ScAg8 (space group I4/mmm), (110) surface, 18.3 Å film / r2SCAN / density of states within about 0.2 eV of the Fermi level: 0.462 states/eV per atom
Hf₃TiAs₄ (space group P3m1) / PBEsol / density of states within about 0.2 eV of the Fermi level: 0.308 states/eV per atom / shear modulus (Hill average): 72.78 GPa / Young's modulus (Hill average): 184.8 GPa / elastic constant C11: 191.6 GPa / elastic constant C12: 93.72 GPa / elastic constant C13: 105.0 GPa
MoNi₂ (space group P6/mmm), (101̄1) surface plane, film 10.2 angstroms in thickness / GAM / density of states within about 0.2 eV of the Fermi level: 1.040 states/eV per atom
V₂Mo (space group I4/mmm) / PBEsol / density of states within about 0.2 eV of the Fermi level: 1.149 states/eV per atom / mean Fermi velocity: 4.148 10⁵ m/s
W₂MoGe₂Si₄ (space group I4mm) / r2SCAN+SOC / density of states within about 0.2 eV of the Fermi level: 0.088 states/eV per atom
La₄CoBi₂ (space group I4/mmm), (100) surface plane, film 5.0 angstroms in thickness / r2SCAN / density of states within about 0.2 eV of the Fermi level: 0.746 states/eV per atom
LaRu2SiAs (space group I4mm), (100) surface, 10.5 Å film / PBEsol / density of states within about 0.2 eV of the Fermi level: 0.583 states/eV per atom
Y2NiP (space group Amm2) / MGGAC / density of states within about 0.2 eV of the Fermi level: 0.648 states/eV per atom / mean Fermi velocity: 2.721 10⁵ m/s